{"compound": "triclinic C₁₆H₁₆BrNO₂", "space_group": "No. 2", "method": "r2SCAN+rVV10", "nearest neighbours (C–H) [Å]": 1.08, "nearest neighbours (C–C) [Å]": 1.33, "nearest neighbours (C–O) [Å]": 1.37, "nearest neighbours (C–N) [Å]": 1.45, "nearest neighbours (C–Br) [Å]": 1.99}
{"compound": "monoclinic YMnTe₃", "space_group": "No. 11", "method": "r2SCAN+rVV10", "nearest neighbours (Mn–Te) [Å]": 2.70, "nearest neighbours (Y–Te) [Å]": 3.07}
{"compound": "AgBSe2", "space_group": "P21", "method": "r2SCAN", "nearest neighbours (B–Se) [Å]": 1.94, "nearest neighbours (Ag–Se) [Å]": 2.58}
{"compound": "triclinic C₁₅H₁₅N₃O₂S", "space_group": "No. 2", "method": "r2SCAN+rVV10", "nearest neighbours (H–O) [Å]": 0.99, "nearest neighbours (H–N) [Å]": 1.01, "nearest neighbours (C–H) [Å]": 1.08, "nearest neighbours (C–N) [Å]": 1.30, "nearest neighbours (C–O) [Å]": 1.35, "nearest neighbours (C–C) [Å]": 1.38}
{"compound": "monoclinic La₅Al", "space_group": "No. 12", "method": "r2SCAN", "nearest neighbours (La–Al) [Å]": 3.24, "nearest neighbours (La–La) [Å]": 3.50}
{"compound": "tetragonal PdPt", "space_group": "No. 141", "method": "r2SCAN", "nearest neighbours (Pd–Pt) [Å]": 2.77}
{"compound": "hexagonal Y₃Sc₂Sn₃", "space_group": "No. 193", "method": "r2SCAN", "nearest neighbours (Y–Sn) [Å]": 3.06, "nearest neighbours (Sc–Sn) [Å]": 3.11}
{"compound": "triclinic C₂₂H₁₄N₂", "space_group": "No. 2", "method": "r2SCAN+rVV10", "nearest neighbours (C–H) [Å]": 1.08, "nearest neighbours (C–C) [Å]": 1.21, "nearest neighbours (C–N) [Å]": 1.34}
{"compound": "trigonal AcCr(PO₄)₂", "space_group": "No. 147", "method": "r2SCAN+U", "nearest neighbours (P–O) [Å]": 1.53, "nearest neighbours (Cr–O) [Å]": 1.97, "nearest neighbours (Ac–O) [Å]": 2.76}
{"compound": "Bi-2201 (Sr₂Bi₂CuO₆)", "space_group": "No. 66", "method": "r2SCAN+U+rVV10", "nearest neighbours (Cu–O) [Å]": 1.87, "nearest neighbours (Bi–O) [Å]": 2.02, "nearest neighbours (Sr–O) [Å]": 2.54}
{"compound": "cubic Cu₁₅Ge₄", "space_group": "No. 220", "method": "r2SCAN", "nearest neighbours (Cu–Ge) [Å]": 2.49, "nearest neighbours (Cu–Cu) [Å]": 2.50}
{"compound": "Mg2InSb2", "space_group": "P-3m1", "method": "r2SCAN+rVV10", "nearest neighbours (Mg–Sb) [Å]": 2.85, "nearest neighbours (In–Sb) [Å]": 3.20}
{"compound": "Sr5Ca7", "space_group": "Pmm2", "method": "r2SCAN", "nearest neighbours (Ca–Ca) [Å]": 3.91, "nearest neighbours (Sr–Sr) [Å]": 3.99, "nearest neighbours (Sr–Ca) [Å]": 4.01}
{"compound": "hexagonal UOs₂", "space_group": "No. 194", "method": "r2SCAN", "nearest neighbours (Os–Os) [Å]": 2.61, "nearest neighbours (U–Os) [Å]": 3.09}
{"compound": "orthorhombic Sr₂Rh₃Ga₅", "space_group": "No. 72", "method": "r2SCAN", "nearest neighbours (Rh–Ga) [Å]": 2.50, "nearest neighbours (Sr–Ga) [Å]": 3.13}
{"compound": "orthorhombic Na₅BaBr₇", "space_group": "No. 63", "method": "r2SCAN+rVV10", "nearest neighbours (Na–Br) [Å]": 2.85, "nearest neighbours (Ba–Br) [Å]": 3.18}
{"compound": "Gd7RuI12", "space_group": "R-3", "method": "r2SCAN+rVV10", "nearest neighbours (Gd–Ru) [Å]": 2.71, "nearest neighbours (Gd–I) [Å]": 3.11}
{"compound": "orthorhombic RbDy₂CuSeS₃", "space_group": "No. 63", "method": "r2SCAN", "nearest neighbours (Cu–S) [Å]": 2.33, "nearest neighbours (Cu–Se) [Å]": 2.43, "nearest neighbours (Dy–S) [Å]": 2.72, "nearest neighbours (Rb–Se) [Å]": 3.25}
{"compound": "hexagonal Ca₂NiCu₃", "space_group": "No. 194", "method": "r2SCAN", "nearest neighbours (Cu–Cu) [Å]": 2.51, "nearest neighbours (Ni–Cu) [Å]": 2.59, "nearest neighbours (Ca–Ni) [Å]": 3.03}
{"compound": "tetragonal Ti₄Mn₃Ru", "space_group": "No. 123", "method": "r2SCAN", "nearest neighbours (Ti–Mn) [Å]": 2.58, "nearest neighbours (Ti–Ru) [Å]": 2.64}
{"compound": "trigonal CaMnTe₂", "space_group": "No. 164", "method": "r2SCAN+rVV10", "nearest neighbours (Mn–Te) [Å]": 2.94, "nearest neighbours (Ca–Te) [Å]": 3.15}
{"compound": "trigonal KPaV₂O₈", "space_group": "No. 164", "method": "r2SCAN", "nearest neighbours (V–O) [Å]": 1.61, "nearest neighbours (Pa–O) [Å]": 2.16, "nearest neighbours (K–O) [Å]": 2.93}
{"compound": "Fe2RhAu", "space_group": "Pmmm", "method": "r2SCAN", "nearest neighbours (Fe–Fe) [Å]": 2.49, "nearest neighbours (Fe–Rh) [Å]": 2.62, "nearest neighbours (Rh–Au) [Å]": 2.75}
{"compound": "rhombohedral Mg₄Rh₂PtAu", "space_group": "No. 166", "method": "r2SCAN", "nearest neighbours (Mg–Pt) [Å]": 2.66, "nearest neighbours (Mg–Rh) [Å]": 2.68, "nearest neighbours (Mg–Au) [Å]": 2.73}